CH$_{3}$ on the 0.25 ML fcc-O (2×2) precovered Ir(111) surface, coverage 0.98 per nm², intact by RPBE → minimum C-Ir distance between adsorbate C and surface Ir 2.13 angstrom